Simulation summary

compound  space group  case  functional  r²SCAN adsorption energy E_ads of molecularly adsorbed H2 [eV]
Sc2GeSe4(111) slab  Fd-3m, #227  -  r²SCAN  -0.24
LiIrAl2(111) slab  Fm-3m, #225  -  r²SCAN  -0.08
TiPt2Zn  Pmmn  (001) surface  r²SCAN  -0.28
NbGaSi(110) slab  Fdd2, #43  -  r²SCAN  -0.45
HoCu4Ag(111) slab  F-43m, #216  -  r²SCAN  -0.15
TiNi15Cu14H16(001) slab  P4, #75  -  r²SCAN  -0.27
Nd3AlBr3(100) slab  Pm-3m, #221  -  r²SCAN  -0.27
LiNiSn(11-20) slab  P63/mmc, #194  -  r²SCAN  -0.10
K2NiF4-type Sr2FeO4(001) slab  -  -  r²SCAN  -0.08
W6TeI10  R32  (01-12) surface  r²SCAN  -0.42
Rh4CuIn5(310) slab  P4/m, #83  -  r²SCAN  -0.44
BaTiSb2(110) slab  I-42d, #122  -  r²SCAN  -0.15